DFT results

hexagonal titanium (Ti) (P63/mmc), Ni_i center by r2SCAN meta-GGA → magnetic moment on the Ni atom 0 Bohr magnetons, defect relaxation volume 13.7 Å³, shortest nickel-titanium distance 2.17 Å
hexagonal vanadium aluminium carbide (V2AlC) (P63/mmc), nickel diffusion via vacancies, on Al's site, paired with a vacancy of Al by r2SCAN meta-GGA → μ(Ni) at the transition state 0.33 Bohr magnetons, relaxation volume ΔV_rel at the transition state -2.0 Å³, shortest Ni-Al interatomic distance at the saddle point 2.36 Å, shortest Ni-V interatomic distance at the saddle point 2.41 Å